Computed values

| Formula | Symmetry | Theory | Polycrystalline shear modulus in the Voigt-Reuss-Hill approximation [GPa] | Hill-averaged Young's modulus [GPa] | Elastic tensor component C11 [GPa] | Elastic tensor component C12 [GPa] | Elastic tensor component C13 [GPa] | Elastic tensor component C33 [GPa] |
|---|---|---|---|---|---|---|---|---|
| rhombohedral Ir3VY2 | R-3m, rhombohedral | PET-OMat-S (machine-learned potential) | 73.26 | 191.8 | 288.3 | 89.78 | 118.3 | 281.9 |